Computed values

[HSE06 with spin–orbit coupling] In0.625Al0.375As0.9375Sb0.0625–InAs heterointerface (substrate: InAs(110)): conduction-band edge of InAs above that of In0.625Al0.375As0.9375Sb0.0625 = -0.345 eV, valence-band edge of In0.625Al0.375As0.9375Sb0.0625 above that of InAs = -0.045 eV, calculated bandgap of In0.625Al0.375As0.9375Sb0.0625 = 0.690 eV, calculated bandgap of InAs = 0.300 eV